First-principles data

[r2SCAN+rVV10] fcc aluminum(100) on top of tetragonal lanthanum oxychloride (001), fit 2: shortest interfacial contact distance = 3.27 Å, interfacial dipole = 0.177 eV
[r2SCAN+rVV10] hcp osmium(101̄1) on top of wurtz-stannite AgCd₂GaS₄(010): shortest interfacial contact distance = 2.36 Å, interfacial dipole = 0.622 eV